Simulation summary

Q: What does SCAN give for the point defect Sn_In (next to 1 As and 3 Sb) in Al1 As2 In3 Sb2 in R3m, #160 (1 in 12) (remark: doubtful: it includes the strain energy of another functional's geometry)?
A: The substitution energy E_sub is 0.8 eV.

Q: What does PBEsol give for Ge substituting for C (site 7 of 8) in W3Si5C8 in Pm (1 in 16)?
A: The substitution energy E_sub is 1.6 eV.

Q: What does OFR2 give for the point defect Ta_Hf (site 1 of 2) in C4 Hf3 Zr1 in P4/mmm, #123 (1 in 12) (remark: doubtful: it includes the strain energy of another functional's geometry)?
A: The substitution energy E_sub is 0.5 eV.

Task: estimate the PBEsol result for Au substituting for Pt in Pt2PdSi4 in R-3m (1 in 8).
Answer: substitution energy E_sub 1.7 eV

Q: What does BEEF-vdW give for the point defect Br_Se (site 3 of 5) in Nb1 Se5 Te3 W3 in P3m1, #156 (1 in 15) (remark: doubtful: it includes the strain energy of another functional's geometry)?
A: The substitution energy E_sub is 1.5 eV.

Task: estimate the HSE06 result for the point defect B_P in Ba1 Ir1 P1 in P2₁3, #198 (1 in 8).
Answer: substitution energy E_sub 3.2 eV

Task: estimate the r2SCAN+D3(BJ)+SOC result for the point defect Ir_Rh in In1 Mg3 Rh3 in R3̄m, #166 (1 in 12) (remark: doubtful: it includes the strain energy of another functional's geometry).
Answer: substitution energy E_sub 0.4 eV

Q: What does r²SCAN give for the point defect N_B (next to 4 Ru) in B4 Ca2 Co1 Ru3 in P4̄m2, #115 (1 in 16)?
A: The substitution energy E_sub is 0.5 eV.

Task: estimate the PBEsol result for the point defect Zn_Cd (site 6 of 7) in Cd7 Mg1 S1 Se7 in P3m1, #156 (1 in 21).
Answer: substitution energy E_sub -0.1 eV

Task: estimate the rMS-RPBEl result for La substituting for Y (14-fold site) in Y4RuPt3 in P4/mmm (1 in 16) (remark: doubtful: it includes the strain energy of another functional's geometry).
Answer: substitution energy E_sub 0.5 eV

Q: What does HSE06 give for the point defect H_O (site 1 of 3) in high-pressure uranium trioxide (1 in 24) (remark: doubtful: it includes the strain energy of another functional's geometry)?
A: The substitution energy E_sub is 3.6 eV.

Task: estimate the PET-OMat-S (machine-learned potential) result for the point defect Ga_Al (site 3 of 4) in Al8 Ca1 Y3 in R3m, #160 (1 in 32).
Answer: substitution energy E_sub -0.1 eV